Computed values

| crystal | symmetry | method | result | experiment |
|---|---|---|---|---|
| perovskite FeTiO3 | Pnma | r2SCAN+U | hole mass (along b) 24 m_e; hole mass (along c) 30 m_e | - |
| Cs2(OH)F | P21/m | r²SCAN | mean Bader charge (Cs) 0.87 e; mean Bader charge (O) -1.31 e; mean Bader charge (H) 0.47 e; mean Bader charge (F) -0.89 e | - |
| C18H8B2N4S4 | No. 2 | r2SCAN+rVV10 | electron effective mass 8.10 electron masses | - |
| Ca2MgNi4Ge3 | No. 115 | r²SCAN | states at the Fermi level 0.61 per eV per atom | - |
| Ba2LaHfO6 | No. 12 | r²SCAN | elastic constant (C44) 39.6 GPa; elastic constant (C55) 50.2 GPa; elastic constant (C66) 32.4 GPa; elastic constant (C15) -5.4 GPa; elastic constant (C25) -7.6 GPa; elastic constant (C35) -13.4 GPa | - |
| YNiIr2B2 | Cmmm | r²SCAN | bulk modulus 238 GPa | - |
| Hf2Zr2N3 | C2/m | r²SCAN | formation energy -1.68 eV per atom | - |
| La6Rh3Ag | P21/m | r²SCAN | nearest neighbours (La–Rh) 2.80 Å; nearest neighbours (La–Ag) 3.26 Å | - |
| RbPb2Nb3O10 | P4/mmm | r²SCAN | r2SCAN gap without the coupling 1.82 eV | band gap = 2.6 eV |
| Cs2KCr2Br7 | No. 139 | r2SCAN+U+rVV10 | electrons per atom (filled shells, Br 4p) 5.6; band centre from the Fermi level (filled shells, Br 4p) -3.36 eV | - |
| Li2GdScF8 | I-4 | r²SCAN | magnetisation 0.60 T | - |
| La3Ni3Al | Cmcm | r²SCAN | permittivity at 633 nm (ε1) -5.0; permittivity at 633 nm (ε2) 22 | - |
| Tl3AmSe3 | No. 11 | r2SCAN+rVV10 | site moments (Am) 6.00 μB | - |
| SnTa3(PO4)6 | No. 146 | r²SCAN | magnetisation 0.024 T | - |
| Ca3AuZn3 | C2/m | r²SCAN | mean Bader basin volume (Ca) 16.0 Å³; mean Bader basin volume (Au) 31.8 Å³; mean Bader basin volume (Zn) 29.5 Å³ | - |
| Zr3MoRh2 | No. 164 | r²SCAN | width of hyperbolic range 0.00 eV; mean interband ε2 from 800 to 2500 nm 49 | - |